Ru(0001)-p(2×2)-O (θ = 1/4, hcp sites), C atom (in C7H9; bonded to 3 C, and to Ru of the surface) of the adsorbed product of the step Ru(EtCp)2 → Ru(EtCp)* + EtCp*, areal coverage of 0.99 per square nanometer
functional: RPBE ΔSCF on r²SCAN+rVV10 geometries
remark: its lab check passed, but had no case like this; the product may have lower forms
binding energy of the C 1s photoemission line (zero at the Fermi level, calibrated using one measured line): 284.32 eV